reduced-density amorphous InGaZnO$_{4}$ (ρ = 5.53 g cm⁻³), O atom (bonded to 2 In and 1 Ga; 3.19 Å from the defect) at an O vacancy holding one H (charge +1; as H on metal; the missing O was bonded to 2 In, 1 Ga and 1 Zn; nearest metals Ga at 1.8 Å, In at 2.2 Å, In at 2.6 Å, Zn at 3.6 Å and Zn at 3.7 Å) by r2SCAN (remark: such values missed their lab check; a learned potential made the glass; includes a lasting rearrangement of the glass) => quadrupole coupling C_Q of ¹⁷O 3.45 MHz, field-gradient asymmetry η 0.23
In-Ga-Zn oxide (amorphous, 5:1:6 metal atomic ratio), O atom (bonded to 2 In and 2 Zn; 3.62 Å from the defect) at interstitial H (charge +1; as a hydroxyl; nearest metals Zn at 2.6 Å, Ga at 2.7 Å, Zn at 2.8 Å, Zn at 2.8 Å and In at 2.9 Å) by HSE06 on r2SCAN geometries (remark: such values missed their lab check; a learned potential made the glass) => quadrupole coupling C_Q of ¹⁷O -2.64 MHz
In-Ga-Zn oxide (amorphous, 2:1:1 metal atomic ratio), O atom (bonded to 2 In and 1 Ga at 1.79 to 2.13 Å), defect-free, melt-quenched sample 5 by LAK on r2SCAN geometries (remark: such values missed their lab check; a learned potential made the glass) => quadrupole coupling C_Q of ¹⁷O 4.43 MHz
amorphous In-Ga-Zn oxide (In:Ga:Zn = 1:3:2), O atom (bonded to 1 Ga and 2 Zn; 3.28 Å from the defect) at interstitial H (charge -1; as H on metal; nearest metals Zn at 1.7 Å, Zn at 1.7 Å, Ga at 2.8 Å, Ga at 3.0 Å and Ga at 3.4 Å) by LAK on r2SCAN geometries (remark: such values missed their lab check; a learned potential made the glass; usually not the lowest form at this charge) => quadrupole coupling C_Q of ¹⁷O 5.00 MHz